{"formula": "clean Mo(110)", "case": "band of the rock of CH3 bonded to C (mixed with the torsion of CH3 bonded to C; skeletal bend at CH bonded to two C and N; the 8th highest in wavenumber of 8 such; one mode per cell) at the reacting site after the step SiH3(NiPr2) → SiH3* + NiPr2*, in-plane cell area of 1.1 nm²", "xc": "DFT-PBEsol", "remark": "not checked against measurements; the product may have lower forms", "per-cell infrared absorption intensity for light polarized normal to the surface [km/mol]": 0.0}
{"formula": "otherwise H-covered Si(110)", "case": "band of the antisymmetric stretch of H bonded to B and Ge (one mode per cell) at the reacting site after the step B2H6(g) → BH3* + BH3(g) (at two bonded surface atoms (bare Ge and bare Ge)), 1.3 nm² cell", "xc": "rev-vdW-DF2", "remark": "not checked against measurements; the product may have lower forms", "per-cell infrared absorption intensity for light polarized normal to the surface [km/mol]": 17}
{"formula": "hydroxylated α-cristobalite SiO2(101) (single silanols, 4.9 OH/nm²)", "case": "band of the Hf-Cl stretch of Cl bonded to Hf (one mode per cell) at the reacting site after the step Zr-O-H* + HfCl4 → Zr-O-HfCl3* + HCl (earlier: ZrCl4 binds at O-H and loses Cl as HCl, then H2O replaces the grafted group's Cl with OH, releasing HCl (three times)), in-plane cell area of 1.6 nm²", "xc": "DFT-PBEsol", "remark": "not checked against measurements; the product may have lower forms; less sure, as it couples to atoms that were held", "per-cell infrared absorption intensity for light polarized normal to the surface [km/mol]": 0.6}
{"formula": "clean Al(111)", "case": "band of the Al-F stretch of F bonded to Al and Mo (the lower in wavenumber of 2 such; 3 modes per cell) at the reacting site after the step MoF6 → MoF5* + F*, in-plane cell area of 1.1 nm²", "xc": "DFT-PBEsol", "remark": "not checked against measurements; the product may have lower forms", "per-cell infrared absorption intensity for light polarized normal to the surface [km/mol]": 4.0}
{"formula": "hydroxylated monoclinic HfO2(-111), with 2.3 terminal OH and 2.3 bridging OH per nm²", "case": "band of the antisymmetric C-H stretch of CH3 bonded to Al (2 modes per cell) at the reacting site after the step O-H* + AlMe3 → O-AlMe2* + CH4, 1.3 nm² cell", "xc": "rev-vdW-DF2", "remark": "not checked against measurements; the product may have lower forms", "per-cell infrared absorption intensity for light polarized normal to the surface [km/mol]": 8.5}
{"formula": "bare Ge(100), with buckled dimers (p(2×2))", "case": "band of the rock of CH3 bonded to N (the 2nd highest in wavenumber of 3 such; 4 modes per cell) at the reacting site after the step Hf(NMe2)4 → Hf(NMe2)3* + NMe2*, 1.3 nm² cell", "xc": "DFT-PBEsol", "remark": "not checked against measurements; another conformer than in r2SCAN+rVV10; the product may have lower forms; rough, from few k-points", "in-plane IR intensity per cell (x + y) [km/mol]": 140}
{"formula": "(10-10) face of AlN whose topmost Al atoms each carry one NH2 and whose topmost N atoms each carry one H", "case": "band of the symmetric Hf-N stretch of NH2 bonded to Hf (one mode per cell) at the reacting site after the step N-H* + N-Hf(NH2)3* → (N)2Hf(NH2)2* + NH3 (earlier: HfCl4 binds at N-H and loses Cl as HCl, then NH3 replaces the grafted group's Cl with NH2, releasing HCl (three times)), in-plane cell area of 0.9 nm²", "xc": "DFT-PBEsol", "remark": "not checked against measurements; the product may have lower forms; less sure, as it couples to atoms that were held", "per-cell infrared absorption intensity for light polarized normal to the surface [km/mol]": 33}
{"formula": "hydroxylated m-ZrO2(-111) (4.5 μ-OH per nm²)", "case": "band of the Zr-O stretch of O bonded to Mo and three Zr (mixed with the Mo-O stretch of O bonded to Mo and three Zr; Zr-O stretch of O bonded to Mo and Zr; one mode per cell) at the reacting site after the step O-H* + MoO2Cl2 → O-MoO2Cl* + HCl, in-plane cell area of 1.3 nm²", "xc": "r2SCAN+rVV10", "remark": "not checked against measurements; the product may have lower forms; less sure, as it couples to atoms that were held", "per-cell infrared absorption intensity for light polarized normal to the surface [km/mol]": 1.4}
{"formula": "zinc-blende ZnS(110) with 1 ML of H2S (one per surface Zn), one-third dissociated into SH and H", "case": "band of the rock of SH2 bonded to Zn (mixed with the wag of SH2 bonded to Zn; the lower in wavenumber of 2 such; 2 modes per cell) at the reacting site before the step S-H* + HfCl4 → S-HfCl3* + HCl, in-plane cell area of 1.2 nm²", "xc": "DFT-PBEsol", "remark": "not checked against measurements", "per-cell infrared absorption intensity for light polarized normal to the surface [km/mol]": 0.7}
{"formula": "clean Si0.25Ge0.75(001)(2×1)", "case": "band of the Si-H stretch of SiH bonded to two Ge and Si (one mode per cell) at the reacting site after the step SiH2Cl2(g) → SiHCl2* + H* (at the two atoms of one dimer (bare Si and bare Si)), in-plane cell area of 2.5 nm²", "xc": "rev-vdW-DF2", "remark": "not checked against measurements; the product may have lower forms", "per-cell infrared absorption intensity for light polarized normal to the surface [km/mol]": 11}
{"formula": "bare Cu2O(111)", "case": "band of the antisymmetric Cu-O stretch of O bonded to three Cu and Hf (one mode per cell) at the reacting site after the step HfCl4 → HfCl3* + Cl*, in-plane cell area of 1.2 nm²", "xc": "rev-vdW-DF2", "remark": "not checked against measurements; another termination may be more stable; the product may have lower forms", "per-cell infrared absorption intensity for light polarized normal to the surface [km/mol]": 0.1}
{"formula": "(0001) face of beta-Si3N4 carrying 6.0 NH2 sites and 6.0 NH sites per nm²", "case": "band of the free N-H stretch of hydrogen-bonded NH2 bonded to Si (the higher in wavenumber of 2 such; one mode per cell) at the reacting site before the step N-H* + N-Hf(NH2)3* → (N)2Hf(NH2)2* + NH3 (earlier: HfCl4 binds at N-H and loses Cl as HCl, then NH3 replaces the grafted group's Cl with NH2, releasing HCl (three times)), in-plane cell area of 1.5 nm²", "xc": "DFT-PBEsol", "remark": "not checked against measurements", "per-cell infrared absorption intensity for light polarized normal to the surface [km/mol]": 0.3}
{"formula": "hydroxylated α-Al2O3(0001) surface with 15.3 bridging OH groups per nm²", "case": "band of the antisymmetric Hf-O stretch of O bonded to two Al and Hf (mixed with the Al-O stretch of O bonded to two Al and Hf; one mode per cell) at the reacting site after the step O-H* + O-Hf(OH)3* → (O)2Hf(OH)2* + H2O (earlier: HfCl4 binds at O-H and loses Cl as HCl, then H2O replaces the grafted group's Cl with OH, releasing HCl (three times)), in-plane cell area of 1.4 nm²", "xc": "r2SCAN+rVV10", "remark": "not checked against measurements; the product may have lower forms; less sure, as it couples to atoms that were held", "per-cell infrared absorption intensity for light polarized normal to the surface [km/mol]": 22}
{"formula": "bare Ir(111)", "case": "band of the Ir-C stretch of CH3 bonded to Ir (one mode per cell) at the reacting site after the step GaMe3 → GaMe2* + Me*, 1.0 nm² cell", "xc": "rev-vdW-DF2", "remark": "not checked against measurements; the product may have lower forms", "per-cell infrared absorption intensity for light polarized normal to the surface [km/mol]": 0.0}
{"formula": "clean Rh(111)", "case": "band of the umbrella of CH3 bonded to N (mixed with the antisymmetric deformation of CH3 bonded to Si; 2 modes per cell) at the reacting site after the step SiMe3(NMe2) → SiMe3* + NMe2*, in-plane cell area of 1.0 nm²", "xc": "rev-vdW-DF2", "remark": "not checked against measurements; the product may have lower forms", "per-cell infrared absorption intensity for light polarized normal to the surface [km/mol]": 2.7}
{"formula": "a-InGaZnO4 surface at a coverage of 6.9 OH/nm²", "case": "band of the bend of OH bonded to Ga and Mo (one mode per cell) at the reacting site before the step O-H* + O-MoO2Cl* → (O)2MoO2* + HCl (earlier: MoO2Cl2 binds at O-H and loses Cl as HCl), in-plane cell area of 1.2 nm²", "xc": "r2SCAN+rVV10", "remark": "not checked against measurements; one small patch, and a learned potential made the glass", "per-cell infrared absorption intensity for light polarized normal to the surface [km/mol]": 2.5}